Simulation summary

Task: estimate the PBEsol on HSE06 geometries result for the Sc-B pair (Sc(Ga)–B(Ga)) in wurtzite gallium(III) nitride (P6₃mc, hexagonal) (charge +1, spin 1/2, about Cs symmetry, nucleus: Ga with 4 N at 1.92 to 2.03 Å, 5.22 Å from the atom with the most spin, mean of 2 alike).
Answer: quadrupole coupling eQVzz/h of ⁶⁹Ga 20.1 MHz and net spin on the atom (in its Voronoi cell) 0.000 electrons

Task: estimate the DD-PBE0 on HSE06 geometries result for the Zn-Hf pair (Zn(Ga)–Hf(Ga)) in beta-gallium(III) oxide (charge +1, spin 1/2, on the Ga site with 4 O at a mean 1.84 Å and the Ga site with 6 O at a mean 2.00 Å, about C1 symmetry, nucleus: Ga with 4 O at 1.83 to 1.88 Å, 3.26 Å from the atom with the most spin).
Answer: quadrupole coupling eQVzz/h of ⁶⁹Ga 20.6 MHz and net spin on the atom (in its Voronoi cell) -0.003 electrons